compound; system; method; result
Pd_3 cluster on W(110) with a 1/2 ML (2×1) O overlayer in threefold hollows; most stable horizontal arrangement; r²SCAN+rVV10; "shortest intracluster Pd–Pd distance 2.78 Å; nearest-neighbour distance to surface W 2.59 Å; overall charge state of the cluster from Bader charge analysis -0.90 e; net Hirshfeld spin moment of the cluster 0.0 Bohr magnetons; adhesion energy from a single-point free-cluster reference at the supported geometry (positive if bound) 10.75 eV"
Pd6 cluster adsorbed on clean RuAl(110); minimum-energy piled-up or vertical arrangement; DFT (PBEsol); "shortest intracluster Pd–Pd distance 2.64 Å; nearest-neighbour distance to surface Al 2.40 Å; overall charge state of the cluster from Bader charge analysis -2.34 e; net Hirshfeld spin moment of the cluster 0.0 Bohr magnetons; adhesion energy from a single-point free-cluster reference at the supported geometry (positive if bound) 14.18 eV"